DFT results

Crystal & Space group & Case & observed & Method & Result \\
\hline
TiW$_2$B$_4$ & Pmma, No. 51 & (015)-oriented surface & - & r2SCAN meta-GGA & vacuum work function 4.68 eV \\
La$_3$BiMgO$_4$ & I4mm, No. 107 & - & - & HSE06 with spin-orbit coupling & calculated bandgap 0.29 eV \\
LiAl3As2Se2 & P-4m2 & - & - & r2SCAN+rVV10 & G 29 GPa; modulus of elasticity 74 GPa \\
B2 FeSi & - & (211)-oriented surface, spin polarisation off & - & r2SCAN meta-GGA & vacuum work function 4.85 eV \\
PdIrO$_4$ & P2/m, No. 10 & - & - & r2SCAN meta-GGA & volume 10.7 Å³ per atom \\
Ba$_3$Sc$_8$In$_3$S$_{16}$ & R$\bar{3}$m, No. 166 & (0001)-oriented surface & - & r2SCAN+rVV10 & surface energy per unit area 0.20 J/m2 \\
Ba2Ge2C3 & C2/m & - & - & DFT (PBEsol) & crystal density 4.88 g/cm³; signed distance to the hull of all other phases (positive above) 36 meV per atom; density of states at the Fermi level 0.38 per eV per atom \\
Ni$_5$Ge$_3$ & C2/c, No. 15 & (21$\bar{1}$)-oriented surface, spin polarisation off & - & r2SCAN meta-GGA & vacuum work function 4.84 eV \\
CsCuMgTe$_2$ & I$\bar{4}$m2, No. 119 & - & - & r2SCAN+rVV10 & K$_0$ 27 GPa \\
Sr$_{15}$Ti$_{16}$TeO$_{48}$ & Fmm2, No. 42 & - & - & HSE06 hybrid DFT & calculated bandgap 0.77 eV \\
face-centered cubic Rh & - & (100)-oriented surface & work function = 5.3 eV (single crystal, (100) face, recommended from several methods) & r2SCAN meta-GGA & vacuum work function 5.10 eV \\
RaTm$_2$Se$_4$ & Pnma, No. 62 & - & - & r2SCAN meta-GGA & crystal density 7.21 g/cm³; signed distance to the hull of all other phases (positive above) -58 meV per atom \\